Simulation summary

Formula; Case; Functional; Remark; Result
Ca-doped polar orthorhombic Hf0.25Zr0.75O2 (Pca2₁) with Ca on 3.12% of cation sites and charge-compensating vacancies on 1.56% of O sites; zero external stress, one Zr24Hf7CaO63 SQS supercell, one domain, index 1 for the long axis and 3 for the polar axis, pointing along P relative to fluorite; r²SCAN+rVV10; -; "clamped-ion contribution to the piezoelectric constant e33 0.60 C m⁻²; e33 − e33^(0), with e33^(0) the clamped-ion term -2.06 C m⁻²; C33 (clamped-ion) 421 GPa"
wurtzite GaN with Ca on 16.7% of the cation sites and Si on 16.7% of the cation sites; (0001) film at -2% biaxial strain, one quasi-random Ga32Ca8Si8N48 cell, single domain; r²SCAN+rVV10; functionals disagree widely; "clamped-ion contribution to the piezoelectric constant e33 -0.82 C m⁻²; e33 − e33^(0), with e33^(0) the clamped-ion term 1.20 C m⁻²"